First-principles data

4H-SiC (P63mc), vanadium (V, which isn't a vacancy) on Si's site next to interstitial C, 4H polytype, charge 0, spin 1/2, on the quasi-cubic site of Si, about Cs symmetry, nucleus: Si with 4 C at 1.86 to 1.90 Å, 2.96 Å from the atom with the most spin, mean of 2 alike
functional: HSE06 hybrid DFT
Voronoi spin population of the atom: 0.010 electrons
l = 0 projected spin population in the atom's PAW sphere: 0.003 electrons
PAW-sphere p spin population of the atom: 0.005 electrons
atomic d spin population ρd (PAW sphere): 0.001 electrons

SiH3Cl on the Ni-terminated (100) surface of δ-Ni2Si (axes b < a < c) bearing 2.9 PF3 species per nm², lateral cell area: 1.05 nm²
functional: rev-vdW-DF2
remark: an adsorbed state may be short-lived; it may split as it lands
total net Bader charge summed over the adsorbate atoms: 0.02 e
Δφ on adsorption: 0.04 eV
highest unscaled harmonic adsorbate frequency ω_max: 2180 cm^-1

monoclinic ZrO2, Ge-Si pair (GeZr–SiZr), charge -1, spin 1/2, about C1 symmetry, nucleus: O with 3 Zr at 2.15 to 2.29 Å and 1 Ge at 2.36 Å, 2.36 Å from the atom with the most spin
functional: DD-PBE0 on HSE06 geometries
remark: this charge is never the stable one
¹⁷O A_iso: -55.2 MHz
anisotropic part b of the ¹⁷O hyperfine interaction (A∥ = a_iso + 2b): -14.2 MHz
¹⁷O quadrupole coupling constant: 1.03 MHz
Voronoi spin population of the atom: 0.099 electrons

Hf-O bond scission by aqueous HF2⁻ in HfF3-OSi(OH)3 (a model cluster for Hf silicate), explicit solvation by 3 further H2O, 1 mol dm⁻³ etchant, mechanism in which the metal first coordinates the new ligand
functional: ωB97M-V/SMD//B3LYP-D4
remark: this method missed its lab check; the metal has fewer neighbors than in many solids, so may react far more easily than its film; the metal may hold too few waters; ωB97M-V's barriers on metals are below measured ones; forms with a further bridge, which can be much lower, were left out
lg(k/s⁻¹) per bond from Eyring theory at 25 °C and c(etchant) = 1 mol/L: 6.2